Calculated properties

Formula	Space group	Theory	DOS(E_F) [per eV per atom]
La2Ga4Al3	Cmce	r²SCAN	0.37
CaAgSn	P-6m2	r²SCAN	0.21
La4Ni13C4	Cmmm	r²SCAN	0.48
ZrNi5Sb	P4/mmm	r²SCAN	0.48
Ta2GaC MAX phase	-	r²SCAN	0.38
Sr2MgIr2	Immm	r²SCAN	0.54
La3Cu2Zn	Cmmm	r²SCAN	0.77
IrCuAu	P4/nmm	r²SCAN	0.37